DFT results

When Co(CO)<sub>3</sub>(NO)(ads) → Co(CO)<sub>3</sub>(ads) + NO(ads) on CoSi<sub>2</sub>(111) (Si termination, I precoverage 5.4 nm⁻²) (supercell area of 1.12 nm²) is calculated with RPBE//rev-vdW-DF2 (remark: the clean surface's value is doubtful; only an estimate, as no saddle converged), the energy of the transition state less that on the clean surface, both relative to the gas is 1.80 eV.
When interstitial Cl in Mo3Si (space group Pm-3n) (most stable site, Cl next to 1 Si and 3 Mo) is calculated with DFT (r2SCAN), the Bader charge of Cl is -1.12 e and the Bader volume of Cl is 13.5 Å³.
We ran r2SCAN+rVV10 on a bilayer of GaSe-type GaInSe2 (Se-Ga-In-Se from the bottom) with its upper layer shifted 7/12 of the cell's long diagonal from AbbA AbbA stacking (sites lettered from the bottom, anions in capitals, AbbA BccB is at 1/3) (remark: not checked against measurements) and found that its energy relative to AbbA BccB stacking is 11.49 meV per unit cell, its interlayer spacing between the facing atomic planes is 3.289 Å and its electrostatic potential step (vacuum above minus below) is -482.2 mV.
We ran harmonic transition-state theory on r2SCAN+rVV10//rev-vdW-DF2 on the reaction SiHCl3* → SiCl3* + H* on Si-terminated IrSi(011) (axes b < a < c) precovered with 5.1 F per nm² (1.57 nm² cell) (remark: the same calculation in rev-vdW-DF2 missed its lab check on clean surfaces' barriers; any barrier to entering the layer is left out; may be too fast, as any rise to the separated fragments isn't counted) and found that its log10 of the reaction probability per collision from the gas (300 °C, if the layer doesn't block it) is -2.3.
When SiH<sub>3</sub>SiH<sub>2</sub>SiH<sub>2</sub> on the Si-terminated tetragonal WSi<sub>2</sub>(112) surface at an initial W coverage of 18.5 atoms/nm² (supercell area of 1.24 nm²) is calculated with r2SCAN+rVV10//rev-vdW-DF2 (remark: the same calculation in rev-vdW-DF2 missed its lab check on clean surfaces; an adsorbate has partly split; an adsorbed state may be short-lived; the layer is metastable), the formation energy (against SiH4(g) and H2(g)) is -6.62 eV and the change in adsorption energy from the clean surface (positive if weaker) is -5.51 eV.
When Al on Y's site in cubic Y2O3 (space group Ia-3) (charge +2, spin 1, on the Y site with 6 O at a mean 2.28 Å, about C2 symmetry, nucleus: O with 3 Y at 2.24 to 2.34 Å, with the most spin, mean of 2 alike) is calculated with DD-PBE0 on HSE06 geometries, the isotropic ¹⁷O hyperfine coupling a is -21.4 MHz, the axial ¹⁷O hyperfine coupling b (A∥ = a + 2b) is -61.3 MHz, the quadrupole coupling eQVzz/h of ¹⁷O is -14.9 MHz and the net spin on the atom (in its Voronoi cell) is 0.830 electrons.
We ran PBEsol on HSE06 geometries on Hf replacing Al complexed with Si replacing Al in α-Al<sub>2</sub>O<sub>3</sub> (space group R-3c) (charge +1, spin 1/2, about C3 symmetry, nucleus: Hf with 6 O at 2.04 to 2.07 Å, part of the defect, 2.7 Å from the atom with the most spin) (remark: this charge is never the stable one) and found that its net spin on the atom (in its Voronoi cell) is 0.123 electrons.
When the band of the wag of CH2 bonded to C and Si (mixed with the bend of NH bonded to two Si; one mode per cell) at the reacting site after the step N-H* + Si(nPr)(OMe)3 → N-Si(nPr)(OMe)2* + MeOH on β-Si<sub>3</sub>N<sub>4</sub>(0001) with surface densities of 6.0 nm⁻² for NH<sub>2</sub> and 6.0 nm⁻² for NH (1.5 nm² surface cell) is calculated with r2SCAN+rVV10 (remark: not checked against measurements; the product may have lower forms), the infrared intensity (per cell, field normal to the surface) is 28 km/mol.
When the recoil ejection of H2O from the surface of a-HfO<sub>2</sub>, initially bare, after adding HBr at 5.0 nm⁻² (surface-normal impulse toward the vacuum on all of H<sub>2</sub>O, linked to the slab by 1 O–Hf bond, its O located 3.60 Å below the uppermost atom, 1.19 nm² cell at 0 K) is calculated with r2SCAN molecular dynamics (remark: not checked against measurements; may be off, as the trajectory didn't conserve energy well; it probably has to squeeze past another atom; a learned potential made the glass; the threshold for a recoil of one of its atoms alone could be quite different), the threshold recoil energy is 4.00 eV and the ratio of the threshold recoil energy to the frozen-atom removal energy is 2.56.
When C replacing N complexed with S replacing N in wurtzite AlN (space group P6<sub>3</sub>mc) (net charge +1, electron spin 1/2, roughly Cs local symmetry) is calculated with PBEsol on HSE06 geometries, the net spin on all the Al atoms is 0.14 electrons, the net spin on all the C atoms is 0.56 electrons, the net spin on all the N atoms is 0.21 electrons and the net spin on all the S atoms is 0.09 electrons.
When the reaction [Mg(C<sub>6</sub>H<sub>4</sub>O<sub>2</sub>)(H<sub>2</sub>O)<sub>4</sub>](aq) ⇌ [Mg(C<sub>6</sub>H<sub>4</sub>O<sub>2</sub>)(OH)(H<sub>2</sub>O)<sub>2</sub>]⁻(aq) + H<sub>2</sub>O + H⁺(aq) (ligand, in any protonation state: catecholate) is calculated with r2SCAN-D4/SMD//B3LYP-D4 with 12 explicit outer waters (remark: the same calculation in ωB97M-V/SMD missed its lab check; the method's mean absolute error on like measurements is 2.6 log units), the pKa at 25 °C is 11.2.
We ran RPBE//r2SCAN+rVV10 on the removal of one surface atom as GeF2(g) on Ge(100)-(2×1):H,OH (one OH and one H per dimer, every OH on the same side of the row) after substituting F for 2.3 OH per nm² (1.28 nm² supercell) (remark: not checked against measurements; an upper bound) and found that its removal energy (at the easiest site found, with any ligands taken from the surface) is 2.28 eV.
We ran DFT (r2SCAN) on a Zn atom (bonded to 4 O; 3.62 Å from the defect) at an O vacancy holding one H (charge -1; as H on metal; the missing O was bonded to 2 Ga and 1 Zn; nearest metals Ga at 1.4 Å, Ga at 1.6 Å, Zn at 1.7 Å, Zn at 3.2 Å and Zn at 3.3 Å) in amorphous oxide of Ga and Zn in the atomic ratio 1:5 (remark: such values missed their lab check; a learned potential made the glass; it may ionize in a larger cell; metals trap two of the electrons, and in HSE06 such forms are almost never as stable as charge +1) and found that its quadrupole coupling C_Q of ⁶⁷Zn is 21.9 MHz and its field-gradient asymmetry η is 0.51.
When the ligand redistribution Ta(CH<sub>3</sub>O)<sub>5</sub>(g) + Si<sub>2</sub>H<sub>6</sub>(g) → TaH(CH<sub>3</sub>O)<sub>4</sub>(g) + CH<sub>3</sub>OSiH<sub>2</sub>SiH<sub>3</sub>(g) is calculated with r2SCAN-D4//ωB97X-D3(BJ) (remark: not checked against measurements; the saddle lies below the separated products), the activation enthalpy at 298 K (from separated reactants, singlet path) is 24.2 kJ/mol.
We ran B3LYP-D4/C-PCM on the first intermediate in the aqueous cleavage of the Si-Si bond of SiF2-Si on an edge of a ten-atom cage cut from silicon and capped with H, as on a (100) face (a cluster model of silicon) by acid hydrolysis with H3O⁺ (3 further explicit waters, etchant at 1 mol/L, associative path; at this point: adduct) and found that its Si-Si distance (bond to the leaving group) is 2.351 Å, its Si-O distance (new bond) is 2.052 Å and its angle between the new bond and the bond to the leaving group is 89 degrees.
When Bi on N's site in MoN (space group Pnma) (rich limits set by the pure elements or spontaneous vacancies, ignoring other compounds) is calculated with RPBE on r2SCAN geometries (remark: not checked against measurements; the perfect host can distort, which makes this less sure), the solution energy (Mo-rich, Bi from bulk Bi) is 9.58 eV and the solution energy (N-rich, Bi from bulk Bi) is 10.02 eV.